DFT results

Formula, Symmetry, System, Theory, Surface energy per unit area [J/m^2]
CsSH, I4/m, (121) surface, r2SCAN+rVV10, 0.26
monoclinic bismuth tin selenide (Bi2Sn4Se7), "C2/m, no. 12", (100) surface plane, RPBE, 0.04